First-principles data

[r²SCAN+U] IrCrAlO6 (P4_2nm): nearest neighbours (Al–O) = 1.88 Å, nearest neighbours (Cr–O) = 1.91 Å, nearest neighbours (Ir–O) = 1.91 Å
[DFT (r2SCAN)] NaRbSiF6 (P312): nearest neighbours (Si–F) = 1.70 Å, nearest neighbours (Na–F) = 2.28 Å, nearest neighbours (Rb–F) = 2.81 Å
[DFT (r2SCAN)] BiHP4O12 (P-1): nearest neighbours (H–O) = 0.99 Å, nearest neighbours (P–O) = 1.47 Å, nearest neighbours (Bi–O) = 2.32 Å
[r²SCAN+rVV10] C10H14N2O2S (P-1): nearest neighbours (H–N) = 1.03 Å, nearest neighbours (C–H) = 1.08 Å, nearest neighbours (C–N) = 1.28 Å, nearest neighbours (C–C) = 1.39 Å, nearest neighbours (O–S) = 1.43 Å